First-principles data

With hybrid DFT (HSE06), we obtain for the magnesium-vacancy pair (Mg_C–V_C) in carbon (C) (Fd-3m) (charge +1, spin 3/2, about C2h symmetry, nucleus: C with 3 C at 1.49 to 1.51 Å and 1 Mg at 2.10 Å, with the most spin, mean of 2 alike) (remark: a state with opposed spins is lower; the ground state is unsure) a smallest-magnitude principal component of the carbon-13 HFC tensor of 25.6 MHz, an intermediate-magnitude principal value of the ¹³C hyperfine tensor of 26.2 MHz, a ¹³C hyperfine principal value Azz (largest in magnitude) of 83.5 MHz and a core-polarization correction to the ¹³C Fermi-contact hyperfine coupling of -21.8 MHz.
Calculations on the sulfur-fluorine pair (S_C–F_i) in 4H-silicon carbide (4H polytype, charge 0, spin 1/2, on the hexagonal site of C, about Cs symmetry, nucleus: C with 4 Si at 1.84 to 1.88 Å, 1.84 Å from the atom with the most spin) with hybrid DFT (HSE06) (remark: probably depends on the cell's size) yield a smallest-magnitude principal component of the carbon-13 HFC tensor of 48.1 MHz, an intermediate-magnitude principal value of the ¹³C hyperfine tensor of 48.4 MHz, a ¹³C hyperfine principal value Azz (largest in magnitude) of 50.1 MHz and a core-polarization correction to the ¹³C Fermi-contact hyperfine coupling of 1.46 MHz.